Simulation summary

With Eliashberg theory (on r2SCAN's linear response, with PBEsol's spin-orbit correction), we obtain for L12 NaPb3 a Sommerfeld coefficient γ (r2SCAN, SOC-corrected where applicable) of 12.61 mJ/(mol K²), a superconducting transition temperature from anisotropic Eliashberg theory in r2SCAN, including any correction for spin-orbit coupling of 6.6 K, an electron-phonon mass enhancement parameter λ at the r2SCAN level, after any spin-orbit coupling correction of 1.47, a Tc from the isotropic Eliashberg equations using r2SCAN with any SOC correction applied of 6.5 K, a r2SCAN Fermi-surface spread of the superconducting gap Δk, including any spin-orbit correction of 16 % and a London magnetic penetration depth of the defect-free crystal (r2SCAN plus any SOC correction) of 56 nm.

With HSE06, we obtain for rhombohedral KYTe2 in R-3m, rhombohedral a V/N of 36 Å^3/atom.

Calculations on monoclinic Na2ZnGeO4 in Pc, monoclinic with r2SCAN+rVV10 yield a compression modulus of 79 GPa.

With G0W0@r2SCAN, we obtain for CaRhCu in Imma an inelastic lifetime τ of 2 eV electrons in the G0W0 approximation of 6.3 fs, a single-shot GW inelastic MFP of excited electrons at 2 eV of 3.2 nm, a single-shot GW inelastic MFP of excited electrons at 5 eV of 0.84 nm, a G0W0 quasiparticle lifetime of holes 2 eV below the Fermi level of 3.8 fs and a G0W0 hole inelastic mean free path at 2 eV of 0.9 nm.

With r2SCAN, we obtain for trigonal Ba3Ga3TaSi2O14 in P321, trigonal a r2SCAN-BTE κl ∥ a at room temperature of 2.53 W m-1 K-1, a r2SCAN lattice thermal conductivity κL in the b direction at room temperature from the phonon Boltzmann equation of 2.53 W m-1 K-1, a κph ∥ c (300 K, BTE, r2SCAN) of 3.70 W m-1 K-1, a phonon mean-free-path at a normalised accumulated thermal conductivity of 0.5 at room temperature (Peierls–Boltzmann equation, r²SCAN) of 47.2 nm, an average lattice thermal conductivity κL at room temperature without isotope scattering (Boltzmann transport equation, r2SCAN) of 2.94 W m-1 K-1 and a 4-phonon to total scattering rate ratio for heat-carrying modes (phonon BTE, r2SCAN, 300 K) of 6.7 %.

Calculations on rhombohedral BiAl(BO3)2 in R-3, rhombohedral with HSEsol yield a theoretical smallest valence-to-conduction band separation at the same k-point of 5.77 eV, a theoretical band gap including spin-orbit coupling of 4.49 eV, a mass density of 5.89 g/cm^3 and a decomposition energy ΔEd (compound minus competing phases) of 30 meV atom⁻¹.

With r2SCAN, we obtain for orthorhombic Ag8SiS6 in Pna2_1, orthorhombic a magnetic moment per atom of 0.0 μ_B/atom.

Calculations on orthorhombic TaIr in Pmma, orthorhombic with r2SCAN yield a modulus of rigidity of 95 GPa and a Young's modulus of elasticity of 256 GPa.